Calculated properties

A neutral In vacancy (site 1 of 5) in In5AlAs3Sb3 in Pm (24-atom cell) was studied in r²SCAN, where its average outward movement of the atoms coordinating the defect site equals -0.267 angstrom and its max. displacement of host atoms equals 0.470 angstrom. Ta<sub>2</sub>CaO<sub>6</sub> (010) in C2/m, monoclinic (7.6 Å film) was studied in r²SCAN, where its γ<sub>surf</sub> equals 1.06 J m-2. Within GGA-PBEsol, the (010) surface of Ge5S2SeTe2 in Cm (7.9 Å film) is found to have a mean distance to the closest neighbouring atom of 2.523 angstrom, a separation of the film's two opposite outermost atomic planes of 7.558 angstrom and a shortest interatomic contact of 2.361 angstrom. Within HSE06, Si-site Pd in Mg<sub>2</sub>SiO<sub>4</sub> in P-3m1, trigonal (1 in 6) is found to have a computed energy gap between occupied and unoccupied states of 3.379 eV.